Within HISS, a Ge vacancy near the interface of SiO2 on Si0.5Ge0.5(001) strained to Si (3.7 Å into the Si0.5Ge0.5 from interface 1, at a site bonded to 1 Ge + 3 Si) (remark: one site in one model; shallow levels aren't counted) is found to have a stable charge with the Fermi level at the VBM of Si0.5Ge0.5 of 0.00 e and a stable charge with the Fermi level at the CBM of Si0.5Ge0.5 of -1 e.